Computed values

Crystal	System	Theory	Remark	Relative contribution of the named vibration to the band [%]
Si(100)-(2×1), with one H on each dimer atom	band of the rock of CH2 bonded to C and Si (mixed with the rock of CH2 bonded to two C; one mode per cell) at the reacting site after the step Si-H* + Si(nPr)Cl3 → Si-Si(nPr)Cl2* + HCl, 1.2 nm² cell	r2SCAN+rVV10	the product may have lower forms	65
α-cristobalite SiO2(101) surface with 4.9 single silanol groups per nm²	band of the bend of OH bonded to Si (mixed with the Si-O stretch of OH bonded to Si; the higher in wavenumber of 2 such; 4 modes per cell) at the reacting site after the step Hf-O-H* + HfCl4 → Hf-O-HfCl3* + HCl (earlier: HfCl4 binds at O-H and loses Cl as HCl, then H2O replaces the grafted group's Cl with OH, releasing HCl (three times)), 1.6 nm² per periodic cell	r2SCAN+rVV10	the product may have lower forms	67